Calculated properties

With r²SCAN, we obtain for CaLuReO6 (P2) (remark: without LO-TO splitting) a highest zone-center phonon frequency of 1012 cm⁻¹.
Calculations on CsBi(SO4)2 (P-3) with r²SCAN+rVV10 (remark: without LO-TO splitting) yield a highest zone-center phonon frequency of 1268 cm⁻¹.